Computed values

Crystal, Symmetry, Case, Functional, Remark, Result
wurtzite-type GaN with lutetium substituted on 33.3% of the cation sites, -, "(0001) film, biaxial strain ε = -3%, one quasi-random cation arrangement in a Ga32Lu16N48 cell", DFT-LDA, not checked against measurements, electromechanical coupling kt² 2.5 %
cubic TaC (tantalum carbide), "Fm-3m, no. 225", "random distribution of W on the Ta sublattice, defect-to-lattice-site ratio 2.9:100, corresponding to 6% of the tantalum positions", GGA-PBEsol, -, "root-mean-square displacement of the atoms from their lattice sites 0.01 Å; largest principal strain against the perfect crystal at equal volume (in any cell, uncertain by up to 2 points) 0.2 %"
substitutional fluorine impurity (F_O) in an amorphous oxide of In and Zn in the atomic ratio 2:1, -, averaged over 3 sites where the replaced O was coordinated by 3 In and 1 Zn, HSE, a learned potential made the glass; not checked against measurements; the sites that gave a value needn't be typical, "reaction energy of filling the O vacancy (negative if favourable) (from ½F2, charge 0 when empty and +1 when filled, Fermi level at the conduction band minimum) -5.26 eV"
"unsupported c-ZrO2(111) film (P-43m, 5 cation layers)", -, "at -6% biaxial strain, bare, held to its symmetry", r2SCAN+rVV10, the same calculation in HSE06 missed its lab check; keeps its phase only while its symmetry is held; the k-mesh can miss a band edge, "ionisation energy (from the bulk band edge, polarization's positive face) 7.60 eV; ionisation energy (from the bulk band edge, polarization's negative face) 7.78 eV"
cubic Si (silicon), "Fd-3m, no. 227", "titanium interstitial at the 30° Shockley partial, Burgers vector 1/6⟨112⟩, line along ⟨110⟩, glide plane (111), core structure: glide set, with its core atoms paired along the line, one defect per 15.4 Å of line", dielectric-dependent r2SCAN hybrid on r2SCAN geometries, the same calculation in r2SCAN missed its lab check, "binding energy to the dislocation (positive if they attract, charge +1) 0.13 eV"
MoAl12, Im-3, r2SCAN structure, GGA-PBEsol, -, ballistic conductance per area (across the (001) plane) 0.339 ×10¹⁵ S/m²; ballistic conductance per area (across the (110) plane) 0.352 ×10¹⁵ S/m²; ballistic conductance per area (across the (111) plane) 0.348 ×10¹⁵ S/m²
amorphous In-Ga oxide (In:Ga = 1:5), -, "In atom (bonded to 6 O; 3.86 Å from the defect) at an O vacancy holding one H (charge -1; as H on metal; the missing O was bonded to 3 Ga; nearest metals Ga at 1.9 Å, Ga at 2.0 Å, Ga at 2.6 Å, Ga at 3.2 Å and Ga at 3.4 Å)", HSE06 on r2SCAN geometries, "such values missed their lab check, which had only other elements; a learned potential made the glass; metals trap two of the electrons, and in HSE06 such forms are almost never as stable as charge +1", quadrupole coupling C_Q of ¹¹⁵In -203 MHz
Si44N62H26 model of a-SiN:H with 20% hydrogen content, -, "one Ne atom, at the bottleneck of one cell, in a ring of 6 Si and 6 N atoms, centered 1.18 Å from the nearest atom of the unperturbed glass, shortest contact Ne–H 1.85 Å", rev-vdW-DF2 on r2SCAN+rVV10 geometries, not checked against measurements; the glass is a bond-switching model, "barrier to permeation (highest point of the easiest path through the glass, relative to the free gas) 2.02 eV; barrier to diffusion (highest point of the easiest path through the glass, relative to the lowest site) 2.14 eV"
"hydroxylated monoclinic HfO2(-111), with 2.3 terminal OH and 2.3 bridging OH per nm²", -, "band of the bend of OH bonded to two Hf (the higher in wavenumber of 2 such; 2 modes per cell) at the reacting site before the step O-H* + HfBr4 → O-HfBr3* + HBr, 1.3 nm² cell", r2SCAN+rVV10, such values missed their lab check in r2SCAN+rVV10, harmonic wavenumber (intensity-weighted mean) 1084 cm-1; harmonic wavenumber with D in place of H 786 cm-1
CH3NC adsorbate on Ru/Si-terminated RuSi(110) in the CsCl structure, -, -, rev-vdW-DF2, -, shortest bond from adsorbate C to surface Ru 1.94 Å; longest C-N bond length within the adsorbate 1.41 Å; C-H bond length within the adsorbate 1.10 Å
PH3(a) → PH2(a) + H(a) on the Si-terminated (112) face of the tetragonal polymorph of MoSi2, -, -, RPBE//rev-vdW-DF2, the saddle has no imaginary mode on a rigid slab, activation barrier from the adsorbed reactant 0.34 eV; energy of the transition state relative to the gas-phase reactant 0.10 eV
ScAl, Pm-3m, "Cl trapped at a vacancy of Al, Cl next to 1 Al and 4 Sc, including the vacancy's formation, Cl taken from HCl with release of H2, removed Al referred to the pure element", RPBE on rescaled r2SCAN geometries, not checked against measurements, solution energy (without zero-point energy) 1.43 eV; solution energy (with zero-point energy from r2SCAN) 1.43 eV
Pca2_1 HfO2:Sc with 6.25% Sc on the cation sublattice and 1.56% compensating plus 1.56% uncompensated V_O on the O sublattice, -, "fully relaxed, one Hf30Sc2O62 special quasirandom structure (SQS), single-domain, x_1 along the long axis and x_3 along P, with P referenced to fluorite", HSE, not checked against measurements, elastic constant C44 91 GPa; elastic constant C55 84 GPa; elastic constant C66 121 GPa
low-density non-crystalline InGaZnO4 (mass density 5.53 g/cm³), -, "O atom (neighbours Zn at 1.91 Å (which has 4 O), Zn at 1.91 Å (4 O), In at 2.06 Å (4 O); H at 2.27 Å; 2.27 Å from the defect) at interstitial H (charge 0; as H on metal; nearest metals Zn at 1.7 Å, In at 2.4 Å, Zn at 2.7 Å, Zn at 3.0 Å and Zn at 3.8 Å)", LAK on r2SCAN geometries, a learned potential made the glass; the structure isn't a minimum in HSE06; this form is never the stable one in HSE06, isotropic ¹⁷O hyperfine coupling -52.9 MHz; principal ¹⁷O hyperfine value (smallest in size) -33.1 MHz; principal ¹⁷O hyperfine value (middle in size) -33.7 MHz; principal ¹⁷O hyperfine value (largest in size) -91.7 MHz
Ti-site Ru at the (131) twin boundary in the C54 phase of TiSi2, -, "one solute per 0.73 nm² of boundary, lattice parameters ordered a < b < c", r²SCAN, not checked against measurements, Rice-Wang change in the work of separation per solute atom (negative if embrittling) (solute left where the cleavage finds it) -0.48 eV; change in the work of separation per area (solute left where the cleavage finds it) -0.11 J/m²; free-surface segregation energy from a substitutional site in bulk TiSi2 (negative if bound) (solute left where the cleavage finds it) -0.73 eV
amorphous In-Ga-Zn oxide (In:Ga:Zn = 2:2:1), -, "O atom (bonded to 3 In and 1 Zn; 2.89 Å from the defect) at interstitial H (charge +1; as a hydroxyl; nearest metals Zn at 2.5 Å, Zn at 2.7 Å, Ga at 2.8 Å, In at 2.8 Å and In at 2.9 Å)", r²SCAN, "not checked against measurements; a learned potential made the glass; without the cell's charged background, about 0.2 eV higher per unit of positive charge; with the core hole its sign may differ", initial-state O 1s binding-energy shift (relative to its element's mean in the defect-free film) 0.40 eV; initial-state O 1s binding-energy shift (relative to the same atom without the defect) 0.07 eV
HCl_ads → Cl_ads + H_ads on the (0001) surface of ruthenium, -, -, RPBE//rev-vdW-DF2, no saddle was found on the path; the top lies below the separated reactants or products, energy of the proposed path's top relative to the gas-phase reactant 0.04 eV
polar Pca2₁ Hf0.5Zr0.5O2 containing Ca on 3.12% of cation sites together with compensating O-site vacancies on 1.56% of O sites, -, "(111) film, biaxial strain ε = -1%, one quasi-random cation arrangement in a Zr16Hf15CaO63 cell", GGA-PBEsol, not checked against measurements, computed band gap (counting any defect levels) 3.58 eV
amorphous phase of In-Ga-Zn-O with 1:3:2 cation stoichiometry, -, "Zn atom (neighbours O at 1.94, 2.04 and 2.07 Å; H at 1.66 Å; nearest metal Ga at 2.83 Å; 1.66 Å from the defect) at an O vacancy holding one H (charge +1; as H on metal; the missing O was bonded to 1 In, 1 Ga and 1 Zn; nearest metals Zn at 1.8 Å, In at 2.2 Å, Ga at 2.7 Å, Zn at 3.3 Å and Zn at 3.7 Å)", r²SCAN, "not checked against measurements; a learned potential made the glass; without the cell's charged background, about 0.2 eV higher per unit of positive charge; with the core hole its sign may differ", initial-state Zn 1s binding-energy shift (relative to its element's mean in the defect-free film) 0.58 eV; initial-state Zn 1s binding-energy shift (relative to the same atom without the defect) 0.78 eV
tetragonal Al4Ca, "I4/mmm, no. 139", "randomly distributed Al vacancies, c = 6.0/100 per lattice site, or 8% relative to Al sites only, static ions, directional average", r2SCAN + Kubo-Greenwood on PBEsol geometries, "not checked against measurements; the lattice partly rebuilt itself on relaxing; a cell changed shape, which a film might not allow", residual resistivity 72.5 μΩ cm; residual resistivity per defect concentration 12 μΩ cm per % of sites
zinc-blende BP, F-43m, "interstitial Al, charge +3, no free-carrier scattering, 1e20 defects/cm³", HSE06 (partly with r2SCAN force constants) + T-matrix and Boltzmann transport, "the same calculation in r2SCAN missed its lab check on dopants that give free carriers; from a small supercell, whose images affect the defect strongly", lattice thermal conductivity at 200 K 437 W/(m K); lattice thermal conductivity at 400 K 194 W/(m K); lattice thermal conductivity at 600 K 135 W/(m K)
fragmentation of adsorbed Ta(C2H5)(CH3)3Cl into Ta(CH3)3Cl and C2H5 adspecies on Al-terminated Al3Ta(110), -, -, harmonic transition-state theory on rev-vdW-DF2, this method missed its lab check on barriers, "log10 of the forward rate constant in s⁻¹ (200 °C) 8.9; log10 of the forward rate constant in s⁻¹ (300 °C) 9.5; log10 of the forward rate constant in s⁻¹ (400 °C) 10.0; log10 of the backward rate constant in s⁻¹ (300 °C, per site at unit coverages) -0.7"
additional H atom in a-Ir45Ta55, -, "in one cell, at the highest saddle of the easiest endless path, with nearby atoms Ir 1.70, Ta 1.86, Ta 1.86 Å away", r²SCAN, a learned potential made the glass, Bader charge of H -0.46 e; rough partial volume of H 3.4 Å³; largest displacement of a host atom (one of Ir) 0.21 Å
Ga2O3 in the amorphous phase, -, "O atom (bonded to 3 Ga; 2.67 Å from the defect) at an O vacancy holding one H (charge +1; as H on metal; the missing O was bonded to 4 Ga; nearest metals Ga at 1.8 Å, Ga at 2.1 Å, Ga at 2.2 Å, Ga at 2.3 Å and Ga at 3.4 Å)", r²SCAN, "not checked against measurements; a learned potential made the glass; without the cell's charged background, about 0.2 eV higher per unit of positive charge; with the core hole its sign may differ", initial-state O 1s binding-energy shift (relative to its element's mean in the defect-free film) 0.13 eV; initial-state O 1s binding-energy shift (relative to the same atom without the defect) 0.20 eV
amorphous phase of In-Ga-Zn-O with 1:3:6 cation stoichiometry, -, "Zn atom (neighbours O at 1.85, 1.90 and 2.00 Å; H at 1.81 Å; nearest metal Zn at 2.83 Å; 1.81 Å from the defect) at interstitial H (charge 0; as H on metal; nearest metals Zn at 1.8 Å, Zn at 1.8 Å, Zn at 2.1 Å, Zn at 2.4 Å and Ga at 3.0 Å)", r²SCAN, a learned potential made the glass; the structure isn't a minimum in HSE06; this form is never the stable one in HSE06, net s spin on the atom (in its PAW sphere) -0.005 electrons; net p spin on the atom (in its PAW sphere) 0.015 electrons; net d spin on the atom (in its PAW sphere) 0.040 electrons
otherwise H-covered Si(110), -, "reaction Ge2H6(g) → GeH3* + GeH3* (dissociative adsorption) at two bonded surface atoms (bare Ge and bare Ge), 1.25 nm² cell", transition-state theory on rev-vdW-DF2//r2SCAN+rVV10, r2SCAN+rVV10 missed its lab check on barriers, "log10 of the rate constant of crossing the barrier in s⁻¹ (from the adsorbed state, 800 °C) 9.1; log10 of the rate constant of crossing the barrier in s⁻¹ (from the adsorbed state, 1000 °C) 9.6"
cubic NiSi2 (nickel disilicide), "Fm-3m, no. 225", "freestanding nanowire (growth direction [100], diameter 0.86 nm), periodic Ni8Si16 cell of 24 atoms, current parallel to the wire at 300 K, weighted by atomic-sphere projections", r²SCAN, "magnetic here, unlike the bulk, perhaps spuriously; another spin state competes", share of the ballistic conductance (on the undercoordinated atoms) 86.0 %
gas-phase EI fragmentation pathway Mo(C6H6)(CO)3 + e⁻ → [Mo(CO)3]⁺ + C6H6 + 2e⁻, -, -, B2GP-PLYP-D3(BJ)//ωB97X-D3(BJ), not checked against measurements, thermochemical threshold energy at 0 K 11.12 eV
TS3 structure on the aqueous-phase pathway for Si–O scission of Si(OSiH3)(OH)2-OH (a molecular model of SiO2) by the HF2⁻ anion, -, "3 further explicit waters, etchant at 1 mol/L, associative path; at this point: Si-O breaks", ωB97M-V/SMD//B3LYP-D4, -, Si-O Wiberg bond order (bond to the leaving group) 0.23; intrinsic atomic orbital charge on the central Si 1.94 e; intrinsic atomic orbital charge on the leaving O -0.76 e
a-InZnO (In:Zn = 1:1), -, "O atom (bonded to 3 In; 2.57 Å from the defect) at an O vacancy (charge 0; the missing O was bonded to 4 In; nearest metals In at 1.7 Å, In at 2.2 Å, In at 2.3 Å, In at 2.6 Å and Zn at 3.1 Å)", LAK on r2SCAN geometries, such values missed their lab check; a learned potential made the glass; includes a lasting rearrangement of the glass, quadrupole coupling C_Q of ¹⁷O 4.65 MHz
CsCl-type TiRe, -, -, RPBE, not checked against measurements, squared Drude plasma energy 55.8 eV²
reaction Co(CH3CH(CH3)NCHCHNC(CH3)CH3)* → Co* + CH3CH(CH3)NCHCHNC(CH3)CH3* on Al/Co-terminated CoAl(110), -, -, optB88-vdW//rev-vdW-DF2, the same calculation in rev-vdW-DF2 missed its lab check; the saddle has no imaginary mode on a rigid slab; the program warned about an electronic state, activation barrier from the adsorbed reactant 1.02 eV